Calculated properties

Task: estimate the r²SCAN result for the Pb_Ca defect in cubic CaF2 (remark: this charge state isn't settled).
Answer: Q_Bader(Pb), q = -4 -1.17 e